Simulation summary

Within PET-OMat-S (machine-learned potential), tetragonal intermetallic Ca2LaAu2 (P4/mbm) (remark: without LO-TO splitting) is found to have a highest Γ-point phonon frequency of 174 cm⁻¹.